{"compound": "orthorhombic WPtNi", "space_group": "Imm2", "system": "(0 1 0) slab, 3.8 Å film", "method": "PBEsol", "mean distance to the nearest neighbour [Å]": 2.515, "distance between the film's outermost nuclei [Å]": 2.702, "shortest distance between two atoms [Å]": 2.503}
{"compound": "GaP", "system": "(1 1 0) slab, 7.7 Å film", "method": "PBEsol", "mean distance to the nearest neighbour [Å]": 2.329, "distance between the film's outermost nuclei [Å]": 6.212, "shortest distance between two atoms [Å]": 2.317}